{"formula": "CuHg2GaTe4", "sg": "Cm", "case": "on the lattice of CuHg2InTe4", "xc": "DFT (PBEsol)", "remark": "without LO-TO splitting", "highest phonon wavenumber at q = 0 (without LO–TO splitting) [cm^-1]": 180}